DFT results

* hydroxylated α-Al2O3(0001) termination with 15.3 μ-OH/nm², Si atom (in a molecule with no bond to the surface; bonded to N and 3 C) of intact adsorbed SiMe3(NEt2), θ = 0.73 nm⁻²: r2SCAN ΔSCF on r2SCAN+rVV10 geometries (remark: not checked against measurements) core-level Si 2p3/2 binding-energy shift (relative to Si bonded to N and 3 C in gaseous SiMe3(NEt2)) -0.61 eV, initial-state part of the Si 2p3/2 shift (relative to Si bonded to N and 3 C in gaseous SiMe3(NEt2)) 0.16 eV, final-state (screening) part of the Si 2p3/2 shift (relative to Si bonded to N and 3 C in gaseous SiMe3(NEt2)) -0.77 eV
* bare Ge(100) slab with p(2×2) dimer buckling, Si atom (in Cl3Si; bonded to 3 Cl, and to Ge of the surface) of the adsorbed product of the step SiCl3* → SiCl2* + Cl* (earlier: Si2Cl6 dissociates at its bond to SiCl3; SiCl3 = trichlorosilyl), θ = 0.78 nm⁻²: PBEsol ΔSCF on r2SCAN+rVV10 geometries (remark: not checked against measurements; the product may have lower forms) Si 2p3/2 core-electron binding energy shift (ΔCEBE) relative to Si bound to 3 Cl and Si in an isolated Si2Cl6 molecule -2.22 eV